DFT results

r2SCAN+rVV10 with HSE06 band edges predicts that Mg₂Si(111) on a Ge(111) substrate has a band offset VBM(Mg₂Si) − VBM(Ge) of -0.599 eV and a band offset CBM(Mg₂Si) − CBM(Ge) of -0.732 eV.
r2SCAN+rVV10 with HSE06 band edges gives F-43m CdSe(110) on F-43m CuI(110) a band offset VBM(CdSe) − VBM(CuI) of -0.621 eV and a band offset CBM(CdSe) − CBM(CuI) of -1.79 eV.
r2SCAN+rVV10 with HSE06 band edges gives Fm-3m KBr(100) on Pnma GeSe(100) a band offset VBM(KBr) − VBM(GeSe) of -2.05 eV and a band offset CBM(KBr) − CBM(GeSe) of 2.13 eV.
r2SCAN+rVV10 with HSE06 band edges predicts that LiCl(100) on a MgSiAs₂(001) substrate has a band offset VBM(LiCl) − VBM(MgSiAs₂) of -3.94 eV and a band offset CBM(LiCl) − CBM(MgSiAs₂) of 2.20 eV.
r2SCAN+rVV10 with HSE06 band edges predicts that BaNiF₆(101̄0) on a Ca₄P₂O(001) substrate has a band offset VBM(BaNiF₆) − VBM(Ca₄P₂O) of -3.47 eV and a band offset CBM(BaNiF₆) − CBM(Ca₄P₂O) of -1.53 eV.
r2SCAN+rVV10 with HSE06 band edges gives CaI₂(0001) on a Ba₅Nb₄O₁₅(0001) substrate a band offset VBM(CaI₂) − VBM(Ba₅Nb₄O₁₅) of -0.610 eV and a band offset CBM(CaI₂) − CBM(Ba₅Nb₄O₁₅) of -0.432 eV.
r2SCAN+rVV10 with HSE06 band edges predicts that Fm-3m NaBr(100) on Fm-3m CaTe(100) has a band offset VBM(NaBr) − VBM(CaTe) of -2.87 eV and a band offset CBM(NaBr) − CBM(CaTe) of 0.441 eV.
r2SCAN+rVV10 with HSE06 band edges gives WSe₂(0001) on a cubic BN(110) substrate a band offset VBM(WSe₂) − VBM(BN) of 2.99 eV and a band offset CBM(WSe₂) − CBM(BN) of -1.38 eV.
r2SCAN+rVV10 with HSE06 band edges predicts that MgCl₂(0001) on an YCuO₂(112̄0) substrate has a band offset VBM(MgCl₂) − VBM(YCuO₂) of -4.51 eV and a band offset CBM(MgCl₂) − CBM(YCuO₂) of -1.43 eV.
r2SCAN+rVV10 with HSE06 band edges gives LiF(100) on a Rb₂CaH₄(001) substrate a band offset VBM(LiF) − VBM(Rb₂CaH₄) of -4.21 eV and a band offset CBM(LiF) − CBM(Rb₂CaH₄) of 3.21 eV.
r2SCAN+rVV10 with HSE06 band edges gives RbF(100) on a BaO(100) substrate, fit 2 a band offset VBM(RbF) − VBM(BaO) of -3.71 eV and a band offset CBM(RbF) − CBM(BaO) of 0.810 eV.
r2SCAN+rVV10 with HSE06 band edges predicts that AlF₃(0001) on a NaBiO₃(0001) substrate has a band offset VBM(AlF₃) − VBM(NaBiO₃) of -7.63 eV and a band offset CBM(AlF₃) − CBM(NaBiO₃) of 0.485 eV.
r2SCAN+rVV10 with HSE06 band edges gives Na₂O(111) on a Th₃N₄(0001) substrate, fit 2 a band offset VBM(Na₂O) − VBM(Th₃N₄) of -0.687 eV and a band offset CBM(Na₂O) − CBM(Th₃N₄) of 0.670 eV.
r2SCAN+rVV10 with HSE06 band edges predicts that AlP(100) on a Sr₂Sn(001) substrate has a band offset VBM(AlP) − VBM(Sr₂Sn) of -1.62 eV and a band offset CBM(AlP) − CBM(Sr₂Sn) of 0.122 eV.
r2SCAN+rVV10 with HSE06 band edges predicts that TiO₂(100) (P4₂/mnm) on a HfSiO₄(110) substrate, fit 2 has a band offset VBM(TiO₂) − VBM(HfSiO₄) of 0.828 eV and a band offset CBM(TiO₂) − CBM(HfSiO₄) of -3.09 eV.
r2SCAN+rVV10 with HSE06 band edges gives LiRhO₂(0001) on a Mg₄Nb₂O₉(0001) substrate a band offset VBM(LiRhO₂) − VBM(Mg₄Nb₂O₉) of 1.71 eV and a band offset CBM(LiRhO₂) − CBM(Mg₄Nb₂O₉) of -0.153 eV.
r2SCAN+rVV10 with HSE06 band edges predicts that MgF₂(110) on a HfS₂(0001) substrate, fit 2 has a band offset VBM(MgF₂) − VBM(HfS₂) of -4.29 eV and a band offset CBM(MgF₂) − CBM(HfS₂) of 3.50 eV.
r2SCAN+rVV10 with HSE06 band edges predicts that I-42d AgAlSe2(101) on I-42d CuAlTe2(110) has a band offset VBM(AgAlSe₂) − VBM(CuAlTe₂) of -0.764 eV and a band offset CBM(AgAlSe₂) − CBM(CuAlTe₂) of -0.563 eV.
r2SCAN+rVV10 with HSE06 band edges predicts that LiF(100) on a TiNiSn(100) substrate has a band offset VBM(LiF) − VBM(TiNiSn) of -5.99 eV and a band offset CBM(LiF) − CBM(TiNiSn) of 5.26 eV.
r2SCAN+rVV10 with HSE06 band edges predicts that Fm-3m NaCl(100) on I23 Bi12SiO20(110) has a band offset VBM(NaCl) − VBM(Bi₁₂SiO₂₀) of -0.909 eV and a band offset CBM(NaCl) − CBM(Bi₁₂SiO₂₀) of 2.41 eV.
r2SCAN+rVV10 with HSE06 band edges gives Amm2 KNbO3(010) on P21/c LaTaO4(100) a band offset VBM(KNbO₃) − VBM(LaTaO₄) of -0.795 eV and a band offset CBM(KNbO₃) − CBM(LaTaO₄) of -2.50 eV.
r2SCAN+rVV10 with HSE06 band edges gives SrF₂(110) on an orthorhombic perovskite BaTiO₃(010) substrate a band offset VBM(SrF₂) − VBM(BaTiO₃) of -3.06 eV and a band offset CBM(SrF₂) − CBM(BaTiO₃) of 2.49 eV.
r2SCAN+rVV10 with HSE06 band edges gives BaO(100) on a Ge(100) substrate, fit 3 a band offset VBM(BaO) − VBM(Ge) of -1.90 eV and a band offset CBM(BaO) − CBM(Ge) of 0.653 eV.
r2SCAN+rVV10 with HSE06 band edges predicts that BaZrO₃(110) on a t-HfO₂(001) substrate, fit 2 has a band offset VBM(BaZrO₃) − VBM(HfO₂) of -0.368 eV and a band offset CBM(BaZrO₃) − CBM(HfO₂) of -1.99 eV.
r2SCAN+rVV10 with HSE06 band edges predicts that tetragonal GeO₂(101) on a rhombohedral Ga₂O₃(101̄1) substrate has a band offset VBM(GeO₂) − VBM(Ga₂O₃) of 0.388 eV and a band offset CBM(GeO₂) − CBM(Ga₂O₃) of -0.497 eV.
r2SCAN+rVV10 with HSE06 band edges predicts that Sc₂S₃(001) on a Sc₂Se₃(001) substrate has a band offset VBM(Sc₂S₃) − VBM(Sc₂Se₃) of -1.02 eV and a band offset CBM(Sc₂S₃) − CBM(Sc₂Se₃) of -0.338 eV.
r2SCAN+rVV10 with HSE06 band edges predicts that ScF₃(110) on a TiO₂(112) (I4₁/amd) substrate has a band offset VBM(ScF₃) − VBM(TiO₂) of -2.31 eV and a band offset CBM(ScF₃) − CBM(TiO₂) of 2.89 eV.
r2SCAN+rVV10 with HSE06 band edges predicts that Fm-3m MgO(100) on P-4m2 HgCdTe2(001) [zincblende (100)] has a band offset VBM(MgO) − VBM(HgCdTe₂) of -1.23 eV and a band offset CBM(MgO) − CBM(HgCdTe₂) of 5.03 eV.
r2SCAN+rVV10 with HSE06 band edges gives ScF₃(100) on an AlP(100) substrate, fit 2 a band offset VBM(ScF₃) − VBM(AlP) of -5.04 eV and a band offset CBM(ScF₃) − CBM(AlP) of 1.49 eV.
r2SCAN+rVV10 with HSE06 band edges gives Ta₂O₅(100) on a LaFeO₃(110) substrate a band offset VBM(Ta₂O₅) − VBM(LaFeO₃) of -0.677 eV and a band offset CBM(Ta₂O₅) − CBM(LaFeO₃) of 0.352 eV.
r2SCAN+rVV10 with HSE06 band edges predicts that AgCl(100) on a BaZnF₄(010) substrate has a band offset VBM(AgCl) − VBM(BaZnF₄) of 3.17 eV and a band offset CBM(AgCl) − CBM(BaZnF₄) of -1.64 eV.
r2SCAN+rVV10 with HSE06 band edges predicts that CdBr₂(0001) [4H polytype] on an InP(111)B substrate has a band offset VBM(CdBr₂) − VBM(InP) of -3.13 eV and a band offset CBM(CdBr₂) − CBM(InP) of -0.628 eV.